compound, system, functional, remark, result
α-quartz SiO2(0001) with 9.7 geminal silanols per nm², "surface O atom (bonded to H, and to N of the adsorbate; accepting an H bond from O, donating an H bond to O; 0.5 Å above the adsorbate-free surface's top heavy atom) beside reacted NH (turned into H2NO (with OH from the slab, on Si)), coverage 0.70 per nm²", HSE06 ΔSCF on r2SCAN+rVV10 geometries, "its lab check passed, but had no case like this; other products may be lower", "core-level O 1s binding energy (from the vacuum level of the adsorbate-free surface, calibrated to one measured line) 539.29 eV; core-level O 1s binding-energy shift (relative to the substrate's own line) 1.31 eV"
hydroxyl-covered wurtzite-type ZnO(0001) bearing 5.6 bridge-bonded OH groups per square nanometer, "surface O atom (bonded to H and 2 Zn; donating an H bond to O; 0.2 Å above the adsorbate-free surface's top heavy atom; one of 2 alike) beside the adsorbed product of the step OH* + MeSO3H → O3SMe* + H2O, 0.92 nm⁻² coverage", r2SCAN ΔSCF on r2SCAN+rVV10 geometries, "its lab check passed, but had no case like this; the slab has an unscreened polarization field; the slab's own field lowers the top's lines by roughly 0.2 eV against the substrate's; the product may have lower forms", "core-level O 1s binding energy (from the vacuum level of the adsorbate-free surface, calibrated to one measured line) 533.86 eV; core-level O 1s binding-energy shift (relative to the substrate's own line) 0.58 eV; initial-state part of the O 1s shift (relative to the substrate's own line) -0.43 eV"
"Ru(0001)-p(2×2)-O (θ = 1/4, hcp sites)", "surface O atom (bonded to 2 Ru, and to Hf of the adsorbate; 0.5 Å above the adsorbate-free surface's top heavy atom) beside intact adsorbed HfI4, 0.99 nm⁻² coverage", RPBE ΔSCF on r2SCAN+rVV10 geometries, "its lab check passed, but had no case like this; partly dissociated, with a bond stretched by over 18%; a bond of the surface opens", "core-level O 1s binding energy (from the Fermi level, calibrated to one measured line) 530.03 eV"
"bare NiSi(010), in the setting Pnma, whose b is the shortest axis", "O atom (in C5CrO5; bonded to C, and to Si of the surface) of reacted Cr(CO)6 (split into C5CrO5 (on Ni and Si) and CO (on Ni)), coverage 0.89 per nm²", RPBE ΔSCF on r2SCAN+rVV10 geometries, "its lab check passed, but had no case like this; the thin slab distorts; the surface is metastable, as it has a lower form; other products may be lower", "core-level O 1s binding energy (from the Fermi level, calibrated to one measured line) 533.15 eV"
"hydroxylated monoclinic HfO2(-111), with 2.3 terminal OH and 2.3 bridging OH per nm²", "surface O atom (bonded to 3 Hf, and to Hf of the adsorbate; 2.1 Å below the adsorbate-free surface's top heavy atom) beside the adsorbed product of the step O-H* + (O)2Hf(NMe2)2* → (O)3Hf(NMe2)* + HNMe2 (earlier: Hf(NMe2)4 binds at O-H and loses NMe2 as HNMe2, then the grafted group loses NMe2 as HNMe2 to another O-H), coverage 0.76 per nm²", HSE06 ΔSCF on r2SCAN+rVV10 geometries, "its lab check passed, but had no case like this; the product may have lower forms", "core-level O 1s binding energy (from the vacuum level of the adsorbate-free surface, calibrated to one measured line) 534.76 eV; core-level O 1s binding-energy shift (relative to the substrate's own line) -0.44 eV"
hydroxylated α-Al2O3(0001) surface with 15.3 bridging OH groups per nm², "surface O atom (bonded to H and 2 Al, and to Ru of the adsorbate; donating 2 H bonds to O; level with the adsorbate-free surface's top heavy atom; one of 2 alike) beside the adsorbed product of the step O-H* + RuCp2 → O-Ru(C5H5)* + CpH, 0.73 nm⁻² coverage", PBEsol ΔSCF on r2SCAN+rVV10 geometries, "its lab check passed, but had no case like this; the product may have lower forms", "core-level O 1s binding energy (from the vacuum level of the adsorbate-free surface, calibrated to one measured line) 535.66 eV; core-level O 1s binding-energy shift (relative to the substrate's own line) 1.32 eV"
am-InGaZnO4 with a surface OH concentration of 6.9 per nm², "surface O atom (bonded to Zn and Ga, and to C of the adsorbate; 0.5 Å below the adsorbate-free surface's top heavy atom) beside intact adsorbed C2H4, 0.86 nm⁻² coverage", PBEsol ΔSCF on r2SCAN+rVV10 geometries, "its lab check passed, but had no case like this; one small patch, and a learned potential made the glass; the surface is metastable, as it has a lower form; a bond of the surface opens", "core-level O 1s binding energy (from the vacuum level of the adsorbate-free surface, calibrated to one measured line) 536.40 eV; core-level O 1s binding-energy shift (relative to the substrate's own line) 1.76 eV"
"Si(111) with a full monolayer of H, one bound to each top Si atom", "O atom (in ClMoO2; bonded to Mo; one of 2 alike) of the adsorbed product of the step Si-H* + MoO2Cl2 → Si-MoO2Cl* + HCl, 0.87 nm⁻² coverage", r2SCAN ΔSCF on r2SCAN+rVV10 geometries, "its lab check passed, but had no case like this; the product may have lower forms; less sure, as electrons probably drifted into a level that the hole pulls down", "core-level O 1s binding energy (from the vacuum level of the adsorbate-free surface, calibrated to one measured line) 535.26 eV"